First-principles data

formula, space group, theory, result
SbSe2, Cm, r2SCAN+rVV10, gap slope with pressure -31.6 meV/GPa; calculated gap slope with log volume 0.87 eV; calculated least direct gap slope with log volume 0.87 eV; hydrostatic bulk modulus 27.4 GPa
Pb3Fe2F12 (lead iron fluoride), "P-1, no. 2", r2SCAN+U, elastic constant (C24) 6.8 GPa; elastic constant (C25) 1.9 GPa; elastic constant (C26) 7.0 GPa; elastic constant (C34) -11.6 GPa; elastic constant (C35) 6.9 GPa; elastic constant (C36) 4.0 GPa
W2Fe3P, P63/mmc, r²SCAN, log moment slope with log volume 1.35; hydrostatic bulk modulus 236 GPa
Yb2(SeO4)3, "P21/c, no. 14", r²SCAN, other spins edge below the valence band top 0.37 eV; other spins edge above the conduction band bottom 3.48 eV
Pr2ZrSe5 (praseodymium zirconium selenide), "Pnma, no. 62", r²SCAN, distance to the next valence band 0.24 eV
RuAgAs, P4/nmm, r²SCAN, field gradient Vzz (Ru) 1.84 ×10²¹ V/m²; field gradient's asymmetry (Ru) 0.00; quadrupole coupling size (Ru) 20.5 MHz; highest NQR line (Ru) 6.14 MHz; field gradient Vzz (Ag) -9.68 ×10²¹ V/m²; field gradient's asymmetry (Ag) 0.00
Cu3TaNbO8 (copper tantalum niobium oxide), "P1, no. 1", HSE06, calculated least direct gap 3.38 eV; calculated band gap with spin-orbit coupling 3.28 eV
Fr5H3Br2, "C2/m, no. 12", r2SCAN+rVV10 shifted to the HSE06 gap, refractive index at long wavelengths 1.72; electronic permittivity 2.94; refractive index at 589 nm 1.76; birefringence at long wavelengths 0.011; birefringence at 589 nm 0.014; Abbe number 21